{"compound": "MnPO4", "space_group": "C2/c, #15", "method": "r2SCAN+U", "shear modulus μ [GPa]": 63, "Young modulus [GPa]": 153}